First-principles data

Within r2SCAN, gallium on an aluminum site at an antiphase domain boundary lying on (112) in nickel monoaluminide (space group Pm-3m) (R = 1/2[11-1]) (remark: not checked against measurements) is found to have a segregation energy (on the site nearest the fault plane, negative if bound) of -0.130 eV.
Within transition-state theory on rev-vdW-DF2//r2SCAN+rVV10, the reaction Si2H6(g) → Si2H5* + H* (dissociative adsorption; Si2H5 goes to the Si atom and H to the As atom) at the two atoms of one dimer (bare Si and bare As) on 2×1 reconstruction of the clean Si(001) surface (2.36 nm² surface cell) (remark: r2SCAN+rVV10 missed its lab check on barriers; a lower path may exist) is found to have a log10 of the rate constant of crossing the barrier in s⁻¹ (from the adsorbed state, 800 °C) of 8.0 and a log10 of the rate constant of crossing the barrier in s⁻¹ (from the adsorbed state, 1000 °C) of 8.7.
the splitting of adsorbed SiFI2 into adsorbed SiFI and one iodine adatom on the silicon-terminated (10-11) plane of hexagonal MoSi2 was studied in harmonic transition-state theory on optB88-vdW//rev-vdW-DF2 (remark: the same calculation in rev-vdW-DF2 missed its lab check on barriers; the surface itself rearranges), where its log10 of the backward rate constant in s⁻¹ (300 °C, per site at unit coverages) equals 4.7.
the gas-phase reaction TaF4(NEtMe) → TaF4 + NEtMe was studied in CCSD(T)//PBE0-D3(BJ) (remark: not checked against measurements), where its bond dissociation enthalpy at 298 K equals 368.0 kJ/mol.
Within PBEsol, Ca-doped antipolar orthorhombic Pbca HfO2 with 3.12% Ca on the cation sites and 1.56% charge-compensating O vacancies on the O sites (lattice-matched to the polar phase's (001) plane under +3% biaxial strain, own minimum-energy orientation, cation disorder from a single Hf31CaO63 SQS) (remark: not checked against measurements) is found to have a shortest edge of the pseudocubic cell of 4.886 Å, a middle edge of the pseudocubic cell of 5.172 Å and a longest edge of the pseudocubic cell of 5.389 Å.
one adsorbed Mo atom on the bare (110) surface of GaAs (including reactions with the surface) was studied in PBEsol (remark: the same calculation in r2SCAN+rVV10 missed its lab check; it reacts with the surface, and a lower structure may well be missing), where its binding energy against the free atom (positive if bound) equals 3.81 eV.
a free-standing (011) slab of monoclinic (P21/c) Hf0.5Zr0.5O2 with 16 cation layers (Hf and Zr ordered on alternating planes, unpassivated) was studied in r2SCAN+rVV10 (remark: not checked against measurements), where its mean bond length of O bound to 2 cations (at the face with the higher vacuum level) equals 1.98 Å, its mean Bader charge of O bound to 2 cations (at the face with the higher vacuum level) equals -1.22 e, its mean bond length of O bound to 3 cations (at the face with the higher vacuum level) equals 2.12 Å and its mean Bader charge of O bound to 3 cations (at the face with the higher vacuum level) equals -1.32 e.
Within PBE0-D3(BJ), gaseous LiCl is found to have a Li-Cl distance (centre to ligand) of 2.022 Å, an intrinsic atomic orbital charge on the central Li of 0.88 e and a Bader charge on the central Li of 0.92 e.
An In atom (bonded to 6 O; 3.95 Å from the defect) at an O vacancy (charge +2; the missing O was bonded to 3 In and 1 Zn; nearest metals In at 2.1 Å, In at 2.2 Å, Zn at 2.4 Å, In at 2.8 Å and Zn at 3.5 Å) in amorphous In-Ga-Zn-O (In:Ga:Zn = 1:1:2) was studied in HSE06 on r2SCAN geometries (remark: such values missed their lab check, which had only other elements; a learned potential made the glass; includes a lasting rearrangement of the glass), where its quadrupole coupling C_Q of ¹¹⁵In equals -66 MHz.
Within HSE06 on r2SCAN geometries, an O atom (bonded to 2 Ga and 1 Zn at 1.78 to 2.09 Å) in amorphous InGaZnO4 (cooled at 270 K/ps) (defect-free, quenched sample 1) (remark: such values missed their lab check; a learned potential made the glass) is found to have a quadrupole coupling C_Q of ¹⁷O of 5.04 MHz.
Within r2SCAN, a sulfur-on-oxygen substitution (S_O) in m-hafnia (O site with 3 Hf ligands, mean bond length 2.08 Å, net spin moment 1 μB when the charge is +5 and 0 μB when it is +4) (remark: it has rearranged away from the named sites; one charge is never the lowest (negative U); the same atoms are lower as another defect; an unsure charge correction; one charge would lose its carrier to a band) is found to have a mass-weighted displacement ΔQ between the charge states (+5/+4) of 4.16 amu^½ Å and a largest displacement of an atom between the charge states (+5/+4) of 0.29 Å.
gaseous WCp2H2 (name: bis(cyclopentadienyl)dihydridotungsten) was studied in ωB97X-D3(BJ), where its shortest W-C distance (center to ligand) equals 2.222 Å, its longest W-C distance (center to ligand) equals 2.339 Å, its W-H distance (center to ligand) equals 1.702 Å, its Cp-W-Cp angle equals 151 degrees, its Cp-W-H angle equals 101 degrees and its H-W-H angle equals 78 degrees.
Within r2SCAN+rVV10, the reaction MoO2Cl2 → MoOCl2* + O* (dissociative adsorption) on bare Cu(111) surface (0.88 nm² surface cell) (remark: a structure isn't fully relaxed) is found to have a zero-point correction to the reaction energy (from the separated reactants to the product) of -0.01 eV.
gaseous CoCl2Br (name: bromodichlorocobalt) was studied in binary-encounter-Bethe (BEB) theory on Hartree-Fock orbitals with an ωB97M-V threshold (remark: not checked against measurements; Hartree-Fock's electronic state may differ from DFT's), where its peak total electron-impact ionization cross section equals 12.0 Å² and its electron energy at the peak of the ionization cross section equals 72 eV.
Within TASK on r2SCAN geometries, H-doped InGaZnO4 (R3m, 2.78% of O sites substituted, 1.4×10²¹ cm⁻³) (crystal with Ga and Zn in separate layers, periodic array of neutral dopants, site beside 1 Ga and 3 Zn, at the undoped r2SCAN lattice, site symmetry m, no spin-orbit coupling) (remark: the same calculation in HSE06 missed its lab check) is found to have a theoretical change in the band gap (undoped host with as many electrons in jellium) of -0.034 eV, a rise of the absorption edge (undoped host with as many electrons in jellium) of 1.243 eV, an optical effective mass (undoped host with as many electrons in jellium) of 0.473 m_e and a unscreened plasma energy (undoped host with as many electrons in jellium) of 1.99 eV.
Within PBEsol, the polar Pca2₁ phase of Hf0.5Zr0.5O2 with 6.25 cat.% Ge ((111) film, +1% biaxial strain, Hf15Zr15Ge2O64 SQS cell, homogeneous polarization switching with polar and spacer layers interchanged) (remark: not checked against measurements) is found to have an energy of the reversed state relative to the start, with the dopants left in place of 0.1 meV per formula unit and a spontaneous polarization (half the charge switched along c) of 42.8 μC/cm².